Ge1 Hf1 O8 Si2 (I-4m2) by DFT (PBEsol) -> energy of formation -2.6 eV per atom
Ag1 Ni3 Sb1 Sn2 (Cm) by SevenNet-l3i5 (machine-learned potential) -> bulk modulus 92 GPa
Ag6 O7 Si2 (P2/c), +3% strain along [010], no Poisson relaxation by DFT (r2SCAN) -> mean distance to the nearest neighbour 1.879 Å, shortest distance from Ag to its first shell of neighbours 2.183 Å, longest distance from Ag to its first shell of neighbours 2.579 Å
Cl1 Fe1 O3 Sr2 (P4/nmm) by optB88-vdW (remark: doubtful: it includes the strain energy of another functional's geometry) -> energy of formation -2.8 eV per atom
C5H6O2 (P21/c) by r²SCAN+D3(BJ) -> lowest optical phonon at the zone centre (negative if imaginary) 28.77 cm⁻¹
Ba3Al2Se6 (I4/mmm) by MACE-MPA-0 (machine-learned potential) -> elastic constant C44 14.16 GPa, Poisson's ratio (Hill average) 0.305, longitudinal speed of sound in a polycrystal 3.722 km/s, transverse speed of sound in a polycrystal 1.973 km/s, elastic Debye temperature 211.6 K
Br1 I2 (C2), uniaxially strained by -1% along [100] by r²SCAN+D3(BJ) -> calculated smallest direct gap 1.724 eV
Sb4 Sc5 Te1 (I4/m) by AM05 -> calculated band gap 0.0 eV